Si: silicon with 1 O and 3 H added, in charge state −1, structure b7bb46; PBEsol; E − E_initial: -1.57 eV
HfO2: monoclinic HfO2 with 1 Mg and 1 O added, in charge state +2, structure 8a713b; r²SCAN; E − E_initial: -0.42 eV